Computed values

Within r²SCAN, Fe3Mn2Li3O8 (P1, triclinic) is found to have an energy relative to competing phases of 25 meV atom⁻¹.
Within r²SCAN, K2La2MnO5 (R3m) is found to have a total magnetic moment per atom of 0.00 μ_B/atom.
Within HSE06, HgLuF3 (Pm-3m, cubic) is found to have a theoretical minimum direct band gap of 4.34 eV.
Be2NiCo (Fm-3m, cubic) (element: Be, temperature: 1200, vacancies: 2) was studied in PET-MAD, by classical dynamics (remark: an upper limit), where its log₁₀ of the beryllium self-diffusion coefficient (or its upper limit) from molecular dynamics with a universal machine-learning potential at 1200 K with 2% of Be sites vacant equals -8.11 cm²/s.
Within r²SCAN, K4CuOF4 (P4/nmm) is found to have a heat of formation of -2.46 eV/atom.
marcasite iron disulphide (Pnnm, orthorhombic) (treated as non-magnetic) was studied in GGA-PBE, where its calculated density equals 4.90 g cm⁻³ and its cohesive energy equals 4.21 eV/atom. In experiments on FeS2 (marcasite, Pnnm), the density is 4.9 g/cm³ (specific gravity) and the cohesive energy is 3.92 eV per atom.
Within r2SCAN+U, MoPbF6 (R-3, rhombohedral) (remark: the magnetic order is undecided) is found to have a total magnetic moment per atom of 0.25 μ_B/atom.
RhAs2O6 (C2/m, monoclinic) was studied in r²SCAN, where its volume per atom equals 10.3 Å3/atom.
Within r²SCAN, ZnLuCsTe3 (Cmcm, orthorhombic) is found to have a calculated density of 5.82 g cm⁻³, an energy relative to competing phases of -27 meV atom⁻¹ and a cohesive energy of 3.48 eV/atom.
orthorhombic LaYO3 (Pnma) was studied in r²SCAN, where its calculated density equals 6.00 g cm⁻³, its energy relative to competing phases equals 16 meV atom⁻¹ and its cohesive energy equals 7.08 eV/atom.
CsB2F7 (C2, monoclinic) was studied in HSE06, where its heat of formation equals -3.09 eV/atom.
The (110) surface plane of D022 vanadium trialuminide (I4/mmm, tetragonal) was studied in r²SCAN, where its γ_surf equals 1.97 J m⁻².
Pd6YLa (Fm-3m, cubic) was studied in GGA-PBEsol, where its calculated density equals 10.41 g cm⁻³ and its N(EF) equals 0.28 per eV per atom.
Within r2SCAN+rVV10, GaCsF3 (Fm-3m, cubic) is found to have a heat of formation of -2.81 eV/atom.
(C4H6O2)(Br2) (P-1, triclinic) (gap: HSE06, wavelength: 589, thickness: 500) was studied in r2SCAN+D4 with independent particles and HSE06's gap, at 589 nm, where its refractive index n at 589 nm (below the direct band gap) equals 1.95 and its birefringence Δn at 589 nm for a photon energy below the direct gap equals 0.856.
LuHoS3 (R3, rhombohedral) was studied in r²SCAN (remark: 4f levels left out), where its theoretical band gap Eg equals 2.65 eV.